Calculated properties

r2SCAN+rVV10 predicts that an F atom (bonded to Al of the surface) of reacted CF2 (split into CF (on Al and O) and F (on Al)) on bare amorphous Al2O3 (coverage 0.90 per nm²) (remark: one small patch, and a learned potential made the glass; other products may be lower) has a fluorine–aluminum bond distance to the surface of 1.66 Å and a vertical offset Δz from the highest non-H atom of the pre-adsorption surface of 1.4 Å.
r2SCAN+rVV10 gives a surface F atom (bonded to Al, and to Mo of the adsorbate; level with the adsorbate-free surface's top heavy atom; one of 2 alike) beside intact adsorbed MoO2Cl2 on AlN(10-10), with one F on each top Al and one H on each top N (adsorbed at an areal density of 1.08/nm²) a F-Al bond distance of 1.70 Å and a bond length between surface F and adsorbate Mo of 2.43 Å.